Calculated properties

compound  symmetry  functional  result
rhombohedral Mn₅Co₂  R3̄m  DFT-r2SCAN  largest atomic moment 3.48 μB; magnetisation 0.00 T; size of the spin polarisation at Fermi level 0.00 %
O3-NaScO₂  R3̄m  DFT-r2SCAN  bulk modulus 116 GPa
orthorhombic Hg₂BeTe₃  Cmc2₁  r²SCAN+rVV10  magnetic moment 0.00 μB per atom
rhombohedral V₈Ga(123̄2) slab  R3̄  DFT-r2SCAN  surface energy 2.48 J/m²
hexagonal YGaO3  P63cm  DFT-r2SCAN  formation energy -2.99 eV per atom
orthorhombic Fe₂ZrO₅  Cmcm  r²SCAN+U  formation energy -2.43 eV per atom
tetragonal LaPdCuGa₂(102) slab  P4/nmm  DFT-r2SCAN  surface energy 1.23 J/m²
NbFeSb half-Heusler  -  DFT-r2SCAN  volume 17.3 Å³ per atom